First-principles data

Within transition-state theory on rev-vdW-DF2//r2SCAN+rVV10, Mo(CO)6 adsorbed on a full inhibitor layer of iodoethane (bound by EtI → C2H5* + I*; 1.7 per nm²), less one molecule per cell, on clean TiN(100) (1.78 nm² cell, gas at 10 Pa) (remark: not checked against measurements; its electronic state is in doubt; with estimated vibrations) is found to have a log10 of the equilibrium fractional coverage by the intact molecule, ignoring reactions (250 °C) of -5.3.